Calculated properties

Within PBEsol on r²SCAN geometries, Fe migration by the vacancy mechanism in WC (P-6m2) (on C's site, paired with a vacancy of C) (remark: not checked against measurements) is found to have a vacancy–solute binding energy, positive for attraction of 1.68 eV.

Os migration by the vacancy mechanism in VN (P-6m2) (on V's site, paired with a vacancy of V) was studied in PBEsol on r²SCAN geometries (remark: not checked against measurements), where its vacancy–solute binding energy, positive for attraction equals 0.58 eV.

Vacancy-mediated rhenium diffusion in CuAl₂ (I4/mcm) (occupying the Al lattice site, associated with a missing Al atom) was studied in r²SCAN (remark: not checked against measurements), where its vacancy–solute binding energy, positive for attraction equals 0.11 eV.

Vacancy-mediated platinum diffusion in Ni₂Al₃ (P3̄m1) (occupying the Ni lattice site, associated with a missing Ni atom) was studied in PBEsol on r²SCAN geometries (remark: not checked against measurements), where its vacancy–solute binding energy, positive for attraction equals 0.09 eV.